Calculated properties

the reaction CH3CH(CH3)OH* → CH3C(CH3)OH* + H* on Rh(111) precovered with 1.9 (Cp) per nm², 1.57 nm² cell by harmonic transition-state theory on r2SCAN+rVV10//rev-vdW-DF2 (remark: the same calculation in rev-vdW-DF2 missed its lab check on clean surfaces' barriers; the slab's lower magnetic state isn't used; may be too fast, as any rise to the separated fragments isn't counted) -> log10 of the forward rate constant in s⁻¹ at 200 °C 6.2, log10 of the forward rate constant in s⁻¹ at 300 °C 7.4, log10 of the forward rate constant in s⁻¹ at 400 °C 8.3